DFT results

formula	symmetry	case	lab value	theory	remark	calculated E_gap [eV]
monoclinic Sn2ZnO3	P2_1/m, monoclinic	-	-	DD-RSH-CAM	-	2.96
hexagonal Nb4Se3S	P-6m2, hexagonal	at 5 GPa	-	vdW-DF-cx	-	0.00
orthorhombic B5N3PAs	Imm2, orthorhombic	-	-	BLYP	-	0.65
Hf6VMoSi4	C2/m	-	-	WC	-	0.00
orthorhombic tellurium(IV) oxide	Fdd2, orthorhombic	+3% shear strain between [100] and [010]	unstrained TeO2 (P41212): optical gap = 3.5 eV	r²SCANh	doubtful: the step to a band edge, which was taken from another method's bands, may not hold here	4.28
orthorhombic SrCaMg4Si2Sn2	Amm2, orthorhombic	on the lattice of SrCaMg4Ga2Sn2	-	HSE12	-	0.00
Sr5CaO6	C2/m	-	-	HSE06	-	4.81
monoclinic GaAl3P3Sb	Cm, monoclinic	at 1 GPa	-	r²SCAN+D3(BJ)	-	0.70
trigonal GaAl3PAs3	P3m1, trigonal	-	-	HSE06	-	2.08
trigonal CsLiSnF6	P312, trigonal	-	-	DSH	-	12.10
hexagonal MoNi2Al	P6_3/mmc, hexagonal	-	-	HSE06	-	0.00
tetragonal MoPt	P4/nmm, tetragonal	-	-	rSCAN	-	0.00
cubic perovskite MgTlF3	-	at 2 GPa	-	M06-SX	-	5.36
rhombohedral Ti2GeN	R-3m, rhombohedral	-	-	HISS	-	0.00
monoclinic CuBi2CrO6	C2/m, monoclinic	-	-	r²SCAN+rVV10	-	0.00
Mo3Mn	Cmmm	-	-	HSE06	-	0.00